Computed values

[r2SCAN meta-GGA] InGaZnO₄ (amorphous, quench rate = 3 K/ps), O atom (bonded to 2 In and 1 Ga; to 2 In and 2 Ga without the defect; 2.98 Å from the defect) at an O vacancy holding one H (charge +1; as H on metal; the missing O was bonded to 1 In, 1 Ga and 1 Zn; nearest metals Ga at 1.9 Å, Zn at 1.9 Å, In at 2.2 Å, Ga at 3.5 Å and Ga at 3.5 Å) (remark: not checked against measurements; a learned potential made the glass; without the cell's charged background, about 0.2 eV higher per unit of positive charge; with the core hole its sign may differ): initial-state O 1s binding-energy shift (relative to its element's mean in the defect-free film) = 0.33 eV, initial-state O 1s binding-energy shift (relative to the same atom without the defect) = -0.10 eV
[r2SCAN meta-GGA] amorphous indium-zinc oxide (2:1 In:Zn), O atom (bonded to 3 In and 1 Zn; 3.62 Å from the defect) at interstitial H (charge -1; as a hydroxyl; nearest metals In at 2.2 Å, In at 2.5 Å, Zn at 2.5 Å, In at 2.9 Å and Zn at 3.2 Å) (remark: not checked against measurements; a learned potential made the glass; it may ionize in a larger cell; metals trap two of the electrons, and in HSE06 such forms are almost never as stable as charge +1; without the cell's charged background, about 0.2 eV higher per unit of positive charge; with the core hole its sign may differ): initial-state O 1s binding-energy shift (relative to its element's mean in the defect-free film) = -0.59 eV, initial-state O 1s binding-energy shift (relative to the same atom without the defect) = -0.24 eV
[r2SCAN meta-GGA] amorphous 3:1:1 indium-gallium-zinc oxide, O atom (neighbours Zn at 1.94 Å (which has 3 O), Zn at 2.10 Å (4 O), In at 2.11 Å (5 O), In at 2.12 Å (5 O); 3.13 Å from the defect) at an O vacancy holding one H (charge +1; as H on metal; the missing O was bonded to 3 In and 1 Zn; nearest metals In at 2.1 Å, In at 2.2 Å, Zn at 2.6 Å, In at 2.7 Å and Zn at 2.9 Å) (remark: not checked against measurements; a learned potential made the glass; without the cell's charged background, about 0.2 eV higher per unit of positive charge; with the core hole its sign may differ): initial-state O 1s binding-energy shift (relative to its element's mean in the defect-free film) = 0.58 eV, initial-state O 1s binding-energy shift (relative to the same atom without the defect) = 0.23 eV
[r2SCAN meta-GGA] amorphous 3:1:2 indium-gallium-zinc oxide, O atom (bonded to 2 In and 1 Ga; 3.32 Å from the defect) at an O vacancy (charge 0; the missing O was bonded to 1 In and 2 Zn; nearest metals Zn at 1.7 Å, Zn at 1.8 Å, In at 1.8 Å, In at 3.2 Å and Ga at 3.5 Å) (remark: not checked against measurements; a learned potential made the glass; with the core hole its sign may differ): initial-state O 1s binding-energy shift (relative to its element's mean in the defect-free film) = 0.09 eV, initial-state O 1s binding-energy shift (relative to the same atom without the defect) = -0.02 eV
[r2SCAN meta-GGA] amorphous 2:3:1 indium-gallium-zinc oxide, O atom (bonded to 2 In and 1 Ga; 2.82 Å from the defect) at an O vacancy holding one H (charge -1; as H on metal; the missing O was bonded to 2 In, 1 Ga and 1 Zn; nearest metals In at 1.7 Å, Zn at 2.2 Å, Ga at 2.3 Å, In at 3.1 Å and Ga at 3.4 Å) (remark: not checked against measurements; a learned potential made the glass; it may ionize in a larger cell; metals trap two of the electrons, and in HSE06 such forms are almost never as stable as charge +1; without the cell's charged background, about 0.2 eV higher per unit of positive charge; with the core hole its sign may differ): initial-state O 1s binding-energy shift (relative to its element's mean in the defect-free film) = 0.00 eV, initial-state O 1s binding-energy shift (relative to the same atom without the defect) = 0.14 eV
[r2SCAN meta-GGA] amorphous 2:1:3 indium-gallium-zinc oxide, O atom (bonded to 1 In, 1 Ga and 2 Zn; 3.12 Å from the defect) at an O vacancy holding one H (charge -1; as H on metal; the missing O was bonded to 2 In and 2 Zn; nearest metals In at 2.2 Å, In at 2.3 Å, Zn at 2.4 Å, Ga at 2.9 Å and Zn at 3.0 Å) (remark: not checked against measurements; a learned potential made the glass; it may ionize in a larger cell; metals trap two of the electrons, and in HSE06 such forms are almost never as stable as charge +1; without the cell's charged background, about 0.2 eV higher per unit of positive charge; with the core hole its sign may differ): initial-state O 1s binding-energy shift (relative to its element's mean in the defect-free film) = 0.77 eV, initial-state O 1s binding-energy shift (relative to the same atom without the defect) = -0.01 eV
[r2SCAN meta-GGA] amorphous indium-gallium oxide (2:1 In:Ga), O atom (bonded to 3 In and 1 Ga; 3.29 Å from the defect) at interstitial H (charge -1; as a hydroxyl; nearest metals In at 2.6 Å, In at 2.6 Å, Ga at 2.8 Å, Ga at 2.9 Å and In at 2.9 Å) (remark: not checked against measurements; a learned potential made the glass; it may ionize in a larger cell; metals trap two of the electrons, and in HSE06 such forms are almost never as stable as charge +1; includes a lasting rearrangement of the glass; without the cell's charged background, about 0.2 eV higher per unit of positive charge; with the core hole its sign may differ): initial-state O 1s binding-energy shift (relative to its element's mean in the defect-free film) = 0.10 eV, initial-state O 1s binding-energy shift (relative to the same atom without the defect) = -0.08 eV
[r2SCAN meta-GGA] amorphous 1:3:6 indium-gallium-zinc oxide, O atom (bonded to 1 Ga and 3 Zn; 1.53 Å from the defect) at interstitial H (charge +1; as a hydroxyl; nearest metals Ga at 2.2 Å, Zn at 2.3 Å, Zn at 2.3 Å, Zn at 2.7 Å and Zn at 2.8 Å) (remark: not checked against measurements; a learned potential made the glass; includes a lasting rearrangement of the glass; without the cell's charged background, about 0.2 eV higher per unit of positive charge; with the core hole its sign may differ): initial-state O 1s binding-energy shift (relative to its element's mean in the defect-free film) = -0.12 eV, initial-state O 1s binding-energy shift (relative to the same atom without the defect) = 0.15 eV
[r2SCAN meta-GGA] amorphous gallium-zinc oxide (5:1 Ga:Zn), O atom (bonded to 1 Ga and 2 Zn; 3.90 Å from the defect) at interstitial H (charge +1; as a hydroxyl; nearest metals Ga at 2.3 Å, Ga at 2.5 Å, Zn at 2.6 Å, Ga at 2.6 Å and Zn at 3.1 Å) (remark: not checked against measurements; a learned potential made the glass; without the cell's charged background, about 0.2 eV higher per unit of positive charge; with the core hole its sign may differ): initial-state O 1s binding-energy shift (relative to its element's mean in the defect-free film) = -0.13 eV, initial-state O 1s binding-energy shift (relative to the same atom without the defect) = 0.27 eV
[r2SCAN meta-GGA] amorphous 1:4:1 indium-gallium-zinc oxide, O atom (bonded to 2 Ga and 1 Zn; 3.69 Å from the defect) at an O vacancy holding one H (charge -1; as H on metal; the missing O was bonded to 1 In, 1 Ga and 1 Zn; nearest metals Zn at 2.2 Å, Ga at 2.2 Å, In at 2.5 Å, Ga at 2.8 Å and Zn at 3.1 Å) (remark: not checked against measurements; a learned potential made the glass; it may ionize in a larger cell; metals trap two of the electrons, and in HSE06 such forms are almost never as stable as charge +1; without the cell's charged background, about 0.2 eV higher per unit of positive charge; with the core hole its sign may differ): initial-state O 1s binding-energy shift (relative to its element's mean in the defect-free film) = 0.33 eV, initial-state O 1s binding-energy shift (relative to the same atom without the defect) = -0.10 eV
[r2SCAN meta-GGA] amorphous 1:2:1 indium-gallium-zinc oxide, O atom (bonded to 1 In, 2 Ga and 1 Zn; 2.98 Å from the defect) at interstitial H (charge -1; as H on metal; nearest metals Ga at 1.5 Å, Ga at 2.6 Å, Ga at 2.8 Å, Ga at 3.4 Å and Zn at 3.4 Å) (remark: not checked against measurements; a learned potential made the glass; usually not the lowest form at this charge; includes a lasting rearrangement of the glass; without the cell's charged background, about 0.2 eV higher per unit of positive charge; with the core hole its sign may differ): initial-state O 1s binding-energy shift (relative to its element's mean in the defect-free film) = 0.01 eV, initial-state O 1s binding-energy shift (relative to the same atom without the defect) = 0.28 eV
[r2SCAN meta-GGA] amorphous indium-zinc oxide (1:1 In:Zn), O atom (bonded to 2 In and 2 Zn; 3.82 Å from the defect) at interstitial H (charge +1; as a hydroxyl; nearest metals Zn at 2.3 Å, Zn at 2.3 Å, Zn at 2.6 Å, In at 2.6 Å and In at 2.8 Å) (remark: not checked against measurements; a learned potential made the glass; without the cell's charged background, about 0.2 eV higher per unit of positive charge; with the core hole its sign may differ): initial-state O 1s binding-energy shift (relative to its element's mean in the defect-free film) = -0.08 eV, initial-state O 1s binding-energy shift (relative to the same atom without the defect) = 0.12 eV
[r2SCAN meta-GGA] amorphous gallium-zinc oxide (1:1 Ga:Zn), O atom (bonded to 1 Ga and 3 Zn; 3.10 Å from the defect) at an O vacancy (charge 0; the missing O was bonded to 2 Ga and 1 Zn; nearest metals Ga at 1.5 Å, Ga at 1.6 Å, Zn at 2.3 Å, Zn at 3.3 Å and Ga at 3.6 Å) (remark: not checked against measurements; a learned potential made the glass; with the core hole its sign may differ): initial-state O 1s binding-energy shift (relative to its element's mean in the defect-free film) = 0.97 eV, initial-state O 1s binding-energy shift (relative to the same atom without the defect) = 0.25 eV
[r2SCAN meta-GGA] amorphous Ga2O3, O atom (bonded to 3 Ga; 3.86 Å from the defect) at an O vacancy holding one H (charge +1; as H on metal; the missing O was bonded to 3 Ga; nearest metals Ga at 1.9 Å, Ga at 2.0 Å, Ga at 2.4 Å, Ga at 2.8 Å and Ga at 3.6 Å) (remark: not checked against measurements; a learned potential made the glass; without the cell's charged background, about 0.2 eV higher per unit of positive charge; with the core hole its sign may differ): initial-state O 1s binding-energy shift (relative to its element's mean in the defect-free film) = 0.44 eV, initial-state O 1s binding-energy shift (relative to the same atom without the defect) = -0.02 eV
[r2SCAN meta-GGA] amorphous indium-gallium oxide (1:2 In:Ga), O atom (bonded to 1 In and 2 Ga; 2.91 Å from the defect) at an O vacancy (charge 0; the missing O was bonded to 1 In and 3 Ga; nearest metals Ga at 1.6 Å, Ga at 1.7 Å, Ga at 2.3 Å, In at 2.7 Å and Ga at 3.2 Å) (remark: not checked against measurements; a learned potential made the glass; with the core hole its sign may differ): initial-state O 1s binding-energy shift (relative to its element's mean in the defect-free film) = -0.40 eV, initial-state O 1s binding-energy shift (relative to the same atom without the defect) = -0.16 eV
[r2SCAN meta-GGA] amorphous indium-gallium oxide (1:1 In:Ga), O atom (bonded to 3 In; 2.95 Å from the defect) at an O vacancy holding two H (charge +2; as one H on metal and a hydroxyl; the missing O was bonded to 2 In and 2 Ga; nearest metals Ga at 2.0 Å, In at 2.3 Å, Ga at 2.3 Å, In at 3.0 Å and In at 3.3 Å) (remark: not checked against measurements; a learned potential made the glass; without the cell's charged background, about 0.2 eV higher per unit of positive charge; with the core hole its sign may differ): initial-state O 1s binding-energy shift (relative to its element's mean in the defect-free film) = -0.36 eV, initial-state O 1s binding-energy shift (relative to the same atom without the defect) = -0.01 eV
[r2SCAN meta-GGA] amorphous In-Ga-Zn oxide (In:Ga:Zn = 5:1:3), O atom (bonded to 4 In; 2.73 Å from the defect) at an O vacancy holding one H (charge -1; as H on metal; the missing O was bonded to 3 In and 1 Zn; nearest metals In at 1.6 Å, In at 2.0 Å, Zn at 2.1 Å, In at 2.7 Å and In at 3.4 Å) (remark: not checked against measurements; a learned potential made the glass; it may ionize in a larger cell; metals trap two of the electrons, and in HSE06 such forms are almost never as stable as charge +1; without the cell's charged background, about 0.2 eV higher per unit of positive charge; with the core hole its sign may differ): initial-state O 1s binding-energy shift (relative to its element's mean in the defect-free film) = 0.17 eV, initial-state O 1s binding-energy shift (relative to the same atom without the defect) = -0.07 eV
[r2SCAN meta-GGA] amorphous In-Ga-Zn oxide (In:Ga:Zn = 1:1:2), O atom (bonded to 1 Ga and 3 Zn; 2.71 Å from the defect) at an O vacancy with one H 3.4 Å away (charge -1; as H on metal; the missing O was bonded to 1 Ga and 3 Zn; the metals nearest to the vacant site are Zn at 1.5 Å, Ga at 1.6 Å, Zn at 2.8 Å, Zn at 3.3 Å and Zn at 3.4 Å) (remark: not checked against measurements; a learned potential made the glass; metals trap two of the electrons, and in HSE06 such forms are almost never as stable as charge +1; without the cell's charged background, about 0.2 eV higher per unit of positive charge; with the core hole its sign may differ): initial-state O 1s binding-energy shift (relative to its element's mean in the defect-free film) = 0.21 eV, initial-state O 1s binding-energy shift (relative to the same atom without the defect) = 0.00 eV
[r2SCAN meta-GGA] amorphous indium-gallium oxide (1:5 In:Ga), O atom (of a hydroxyl; neighbours Ga at 1.91 Å (which has 4 O), Ga at 1.95 Å (5 O); H at 0.992 Å; 0.99 Å from the defect) at interstitial H (charge +1; as a hydroxyl; nearest metals Ga at 2.3 Å, Ga at 2.5 Å, Ga at 2.6 Å, Ga at 2.7 Å and Ga at 2.9 Å) (remark: not checked against measurements; a learned potential made the glass; without the cell's charged background, about 0.2 eV higher per unit of positive charge; with the core hole its sign may differ): initial-state O 1s binding-energy shift (relative to its element's mean in the defect-free film) = 1.08 eV, initial-state O 1s binding-energy shift (relative to the same atom without the defect) = 1.14 eV
[r2SCAN meta-GGA] amorphous indium-zinc oxide (5:1 In:Zn), O atom (bonded to 4 In; 3.54 Å from the defect) at an O vacancy (charge +2; the missing O was bonded to 4 In; nearest metals In at 2.4 Å, In at 2.4 Å, In at 2.6 Å, In at 2.7 Å and In at 3.6 Å) (remark: not checked against measurements; a learned potential made the glass; without the cell's charged background, about 0.2 eV higher per unit of positive charge; with the core hole its sign may differ): initial-state O 1s binding-energy shift (relative to its element's mean in the defect-free film) = 0.15 eV, initial-state O 1s binding-energy shift (relative to the same atom without the defect) = 0.06 eV
[r2SCAN meta-GGA] amorphous 5:1:6 indium-gallium-zinc oxide, O atom (bonded to 1 In and 3 Zn; 3.09 Å from the defect) at interstitial H (charge -1; as a hydroxyl; nearest metals Zn at 2.3 Å, In at 2.5 Å, Ga at 2.8 Å, In at 3.0 Å and Zn at 3.2 Å) (remark: not checked against measurements; a learned potential made the glass; it may ionize in a larger cell; metals trap two of the electrons, and in HSE06 such forms are almost never as stable as charge +1; includes a lasting rearrangement of the glass; without the cell's charged background, about 0.2 eV higher per unit of positive charge; with the core hole its sign may differ): initial-state O 1s binding-energy shift (relative to its element's mean in the defect-free film) = -0.62 eV, initial-state O 1s binding-energy shift (relative to the same atom without the defect) = -1.05 eV
[r2SCAN meta-GGA] amorphous indium-zinc oxide (1:3 In:Zn), O atom (bonded to 1 In and 3 Zn; to 1 In and 2 Zn without the defect; 3.43 Å from the defect) at an O vacancy holding one H (charge -1; as H on metal; the missing O was bonded to 1 In and 3 Zn; nearest metals Zn at 1.9 Å, Zn at 2.0 Å, Zn at 2.1 Å, In at 2.2 Å and Zn at 3.1 Å) (remark: not checked against measurements; a learned potential made the glass; it may ionize in a larger cell; metals trap two of the electrons, and in HSE06 such forms are almost never as stable as charge +1; without the cell's charged background, about 0.2 eV higher per unit of positive charge; with the core hole its sign may differ): initial-state O 1s binding-energy shift (relative to its element's mean in the defect-free film) = -0.43 eV, initial-state O 1s binding-energy shift (relative to the same atom without the defect) = 0.10 eV
[r2SCAN meta-GGA] amorphous gallium-zinc oxide (2:1 Ga:Zn), O atom (bonded to 1 Ga and 3 Zn; 3.03 Å from the defect) at an O vacancy (charge 0; the missing O was bonded to 2 Ga and 2 Zn; nearest metals Zn at 1.6 Å, Zn at 1.6 Å, Ga at 1.9 Å, Ga at 2.5 Å and Ga at 3.5 Å) (remark: not checked against measurements; a learned potential made the glass; with the core hole its sign may differ): initial-state O 1s binding-energy shift (relative to its element's mean in the defect-free film) = 0.33 eV, initial-state O 1s binding-energy shift (relative to the same atom without the defect) = -0.18 eV
[r2SCAN meta-GGA] amorphous Ga-Zn oxide (Ga:Zn = 1:2), O atom (bonded to 2 Ga and 1 Zn; 3.78 Å from the defect) at interstitial H (charge +1; as a hydroxyl; nearest metals Zn at 2.3 Å, Zn at 2.4 Å, Ga at 2.5 Å, Zn at 2.8 Å and Zn at 3.0 Å) (remark: not checked against measurements; a learned potential made the glass; without the cell's charged background, about 0.2 eV higher per unit of positive charge; with the core hole its sign may differ): initial-state O 1s binding-energy shift (relative to its element's mean in the defect-free film) = -0.14 eV, initial-state O 1s binding-energy shift (relative to the same atom without the defect) = -0.13 eV
[r2SCAN meta-GGA] amorphous 3:2:1 indium-gallium-zinc oxide, O atom (bonded to 4 In; 3.46 Å from the defect) at an O vacancy (charge +2; the missing O was bonded to 4 In; nearest metals In at 2.2 Å, In at 2.4 Å, In at 2.5 Å, In at 2.5 Å and In at 3.0 Å) (remark: not checked against measurements; a learned potential made the glass; without the cell's charged background, about 0.2 eV higher per unit of positive charge; with the core hole its sign may differ): initial-state O 1s binding-energy shift (relative to its element's mean in the defect-free film) = -0.01 eV, initial-state O 1s binding-energy shift (relative to the same atom without the defect) = 0.20 eV
[r2SCAN meta-GGA] amorphous 4:2:3 indium-gallium-zinc oxide, O atom (bonded to 3 In and 1 Zn; 2.56 Å from the defect) at an O vacancy with one H 3.5 Å away (charge -1; as H on metal; the missing O was bonded to 3 In and 1 Zn; the metals nearest to the vacant site are In at 1.9 Å, In at 2.2 Å, In at 2.2 Å, In at 2.4 Å and Zn at 2.9 Å) (remark: not checked against measurements; a learned potential made the glass; it may ionize in a larger cell; metals trap two of the electrons, and in HSE06 such forms are almost never as stable as charge +1; without the cell's charged background, about 0.2 eV higher per unit of positive charge; with the core hole its sign may differ): initial-state O 1s binding-energy shift (relative to its element's mean in the defect-free film) = 0.04 eV, initial-state O 1s binding-energy shift (relative to the same atom without the defect) = 0.42 eV
[r2SCAN meta-GGA] amorphous In-Ga-Zn oxide (In:Ga:Zn = 2:1:1), O atom (bonded to 3 In and 1 Ga; 2.61 Å from the defect) at an O vacancy holding one H (charge -1; as H on metal; the missing O was bonded to 3 In and 1 Zn; nearest metals In at 1.8 Å, In at 2.1 Å, Zn at 2.2 Å, In at 2.3 Å and Ga at 3.2 Å) (remark: not checked against measurements; a learned potential made the glass; it may ionize in a larger cell; metals trap two of the electrons, and in HSE06 such forms are almost never as stable as charge +1; without the cell's charged background, about 0.2 eV higher per unit of positive charge; with the core hole its sign may differ): initial-state O 1s binding-energy shift (relative to its element's mean in the defect-free film) = -0.17 eV, initial-state O 1s binding-energy shift (relative to the same atom without the defect) = -0.07 eV
[r2SCAN meta-GGA] amorphous 1:3:2 indium-gallium-zinc oxide, O atom (bonded to 2 In and 2 Ga; 2.97 Å from the defect) (the lower in shift of 2 such) at interstitial H (charge -1; as a hydroxyl; nearest metals Zn at 2.7 Å, Ga at 2.7 Å, Ga at 2.9 Å, In at 2.9 Å and Ga at 3.2 Å) (remark: not checked against measurements; a learned potential made the glass; metals trap two of the electrons, and in HSE06 such forms are almost never as stable as charge +1; without the cell's charged background, about 0.2 eV higher per unit of positive charge; with the core hole its sign may differ): initial-state O 1s binding-energy shift (relative to its element's mean in the defect-free film) = 0.44 eV, initial-state O 1s binding-energy shift (relative to the same atom without the defect) = -0.03 eV
[r2SCAN meta-GGA] amorphous In-Ga oxide (In:Ga = 3:1), O atom (bonded to 2 In and 1 Ga; 3.49 Å from the defect) at interstitial H (charge -1; as a hydroxyl; nearest metals In at 2.3 Å, In at 2.4 Å, In at 2.7 Å, In at 2.9 Å and In at 2.9 Å) (remark: not checked against measurements; a learned potential made the glass; metals trap two of the electrons, and in HSE06 such forms are almost never as stable as charge +1; without the cell's charged background, about 0.2 eV higher per unit of positive charge; with the core hole its sign may differ): initial-state O 1s binding-energy shift (relative to its element's mean in the defect-free film) = -0.31 eV, initial-state O 1s binding-energy shift (relative to the same atom without the defect) = -0.03 eV
[r2SCAN meta-GGA] am-In₂O₃, O atom (bonded to 3 In; 2.95 Å from the defect) at interstitial H (charge -1; as a hydroxyl; nearest metals In at 2.5 Å, In at 2.6 Å, In at 2.8 Å, In at 2.9 Å and In at 3.0 Å) (remark: not checked against measurements; a learned potential made the glass; it may ionize in a larger cell; metals trap two of the electrons, and in HSE06 such forms are almost never as stable as charge +1; includes a lasting rearrangement of the glass; without the cell's charged background, about 0.2 eV higher per unit of positive charge; with the core hole its sign may differ): initial-state O 1s binding-energy shift (relative to its element's mean in the defect-free film) = -0.44 eV, initial-state O 1s binding-energy shift (relative to the same atom without the defect) = -0.07 eV
[r2SCAN meta-GGA] amorphous indium-zinc oxide (1:5 In:Zn), O atom (bonded to 4 Zn; 3.71 Å from the defect) at interstitial H (charge -1; as a hydroxyl; nearest metals Zn at 2.3 Å, Zn at 2.3 Å, Zn at 2.5 Å, Zn at 2.5 Å and In at 2.6 Å) (remark: not checked against measurements; a learned potential made the glass; it may ionize in a larger cell; metals trap two of the electrons, and in HSE06 such forms are almost never as stable as charge +1; without the cell's charged background, about 0.2 eV higher per unit of positive charge; with the core hole its sign may differ): initial-state O 1s binding-energy shift (relative to its element's mean in the defect-free film) = 0.66 eV, initial-state O 1s binding-energy shift (relative to the same atom without the defect) = 0.33 eV
[r2SCAN meta-GGA] amorphous 2:1:2 indium-gallium-zinc oxide, O atom (bonded to 2 In, 1 Ga and 1 Zn; 3.39 Å from the defect) at an O vacancy holding one H (charge -1; as H on metal; the missing O was bonded to 3 In and 1 Ga; nearest metals Ga at 1.8 Å, In at 2.2 Å, In at 2.4 Å, In at 2.5 Å and Ga at 3.4 Å) (remark: not checked against measurements; a learned potential made the glass; it may ionize in a larger cell; metals trap two of the electrons, and in HSE06 such forms are almost never as stable as charge +1; without the cell's charged background, about 0.2 eV higher per unit of positive charge; with the core hole its sign may differ): initial-state O 1s binding-energy shift (relative to its element's mean in the defect-free film) = 0.63 eV, initial-state O 1s binding-energy shift (relative to the same atom without the defect) = 0.18 eV